DFT results

crystal	case	theory	remark	¹⁷O quadrupolar coupling constant C_Q [MHz]
InGaZnO4 in a low-density amorphous state at 4.75 g/cm³	O atom (bonded to 2 In, 1 Ga and 1 Zn; 3.51 Å from the defect) at an O vacancy (charge 0; the missing O was bonded to 2 In and 1 Ga; nearest metals Ga at 1.9 Å, In at 1.9 Å, In at 2.4 Å, Zn at 3.3 Å and Zn at 3.4 Å)	HSE06 on r²SCAN geometries	such values missed their lab check; a learned potential made the glass; the structure isn't a minimum in HSE06; the sign means little, as η is near 1	-3.47